Compound; Case; Functional; Shortest Al–Rh interatomic distance [angstrom]; Bader-analysis charge state of the aluminum solute (negative = electrons gained) [e]; Dilation normal to the GB plane relative to the clean GB [angstrom]
Al solutes at the symmetric Σ11 (113)[1-10] tilt boundary in fcc Rh; taking the place of rhodium atoms, 2.78 solute atoms per square nanometre; r2SCAN; 2.49; 2.09; -0.01